Simulation summary

| Compound | Symmetry | Case | Functional | Result |
|---|---|---|---|---|
| samarium oxybromide | P4/nmm, No. 129 | - | DFT (PBEsol) | density of states within about 0.2 eV of the Fermi level 2.549 states/eV per atom; spin polarisation near the Fermi level 100 %; largest spin moment on one atom 4.975 μB |
| Ti-Co-Ni-Al compound TiCoNi₂Al₂ | Cmmm, No. 65 | (010) surface plane, thickness t = 12.4 Å | HISS | density of states within about 0.2 eV of the Fermi level 0.269 states/eV per atom |